Simulation summary

optB88-vdW//rev-vdW-DF2 predicts that CH₃C(CH₂)(CH₃)NH₂ adsorbed on the Ir(111) surface (remark: the same calculation in rev-vdW-DF2 missed its lab check) has an E_f [CH₄(g)/NH₃(g)/H₂(g) reference] of 1.29 eV. HSE06 (relaxed in HSE06) gives a-In-Ga-Zn-O (In:Ga:Zn = 2:1:3) containing an H_i defect (mean over sites, Fermi level at the conduction band minimum, against ½H2) (remark: a learned potential made the glass; not checked against measurements; some of its traps are shallow in r2SCAN, and may ionise in a larger cell) a charged-state formation energy (q = -1) of 0.65 eV. rev-vdW-DF2 predicts that BN(C(CH₃)(NCH₃))(CH₃) on Ru(0001) (remark: this method missed its lab check) has a formation energy relative to BH₃(g), NH₃(g), CH₄(g) and H₂(g) of 0.72 eV. r2SCAN+rVV10//rev-vdW-DF2 gives the cyclo-CH(O)CHCHCHCHCH adsorption structure on Mo(321) (remark: the same calculation in rev-vdW-DF2 missed its lab check) an E_f [H₂O(g)/CH₄(g)/H₂(g) reference] of 4.17 eV. HISS predicts that near-interfacial V_O in an amorphous SiO₂/InGaZnO₄ bilayer, both layers amorphous (3.3 Å into the amorphous InGaZnO4 from interface 1, at a site bonded to 1 Ga + 1 In + 2 Zn, Fermi level at the VBM of amorphous InGaZnO4, against O2 molecules) (remark: one site in one model; includes a wider rearrangement of the stack; not converged with the cell's size; a lower structure may be missing; not checked against measurements) has a ΔH_f (q = +2) of -3.03 eV. DD-PBE0 predicts that a-In-Ga-Zn-O (In:Ga:Zn = 1:2:1) containing an F_i defect (at a site where it rests at charge -1 as a fluoride ion, with F bonded to Zn at 2.04 Å, Ga at 2.05 Å, Fermi level at the conduction band minimum, against ½F2) (remark: a learned potential made the glass; not checked against measurements; one site in one model) has a charged-state formation energy (q = -1) of -3.77 eV. optB88-vdW//rev-vdW-DF2 gives CH2CHCHC adsorbed on W(110) (remark: the same calculation in rev-vdW-DF2 missed its lab check) an energy of formation from CH₄(g) and H₂(g) of 2.48 eV. rev-vdW-DF2 predicts that BHN(C(CH₃)(NCH₃))(CH₃) on Ni(111) (remark: this method missed its lab check) has a formation energy relative to BH₃(g), NH₃(g), CH₄(g) and H₂(g) of 1.14 eV. HSE06 (relaxed in HSE06) gives amorphous indium zinc oxide (5:1 In:Zn) with one O replaced by F (at an O site originally bonded to In at 2.06 Å, In at 2.13 Å, In at 2.24 Å, Fermi level at the conduction band minimum, against ½F2 and ½O2) (remark: a learned potential made the glass; not checked against measurements; one site in one model) a charged-state formation energy (q = +1) of -1.76 eV and a charged-state formation energy (q = -1) of 1.40 eV. HISS predicts that V_O near the Si₂N₂O/Si(001) interface (0.5 Å into the amorphous Si2N2O from interface 2, at a site bonded to 2 Si, Fermi level at the VBM of Si, against O2 molecules) (remark: one site in one model; not checked against measurements) has a ΔH_f (q = 0) of 4.13 eV. HSE06 (relaxed in HSE06) predicts that F_O in amorphous In-Ga-Zn-O (In:Ga:Zn = 1:3:6) (at an O site originally bonded to Ga at 1.83 Å, Zn at 1.94 Å, Zn at 1.94 Å, Zn at 2.40 Å, Fermi level at the conduction band minimum, against ½F2 and ½O2) (remark: a learned potential made the glass; not checked against measurements; one site in one model) has a charged-state formation energy (q = +1) of -0.46 eV and a charged-state formation energy (q = -1) of 0.75 eV. r2SCAN gives amorphous indium zinc oxide (1:3 In:Zn) with one O replaced by N (at an O site originally bonded to Zn at 1.96 Å, Zn at 1.96 Å, Zn at 2.00 Å, Zn at 2.05 Å, Fermi level at the conduction band minimum, against ½N2 and ½O2) (remark: a learned potential made the glass; not checked against measurements, and a related check on crystals missed; one site in one model; the holes would rather be in the valence band) a charged-state formation energy (q = +1) of 5.65 eV.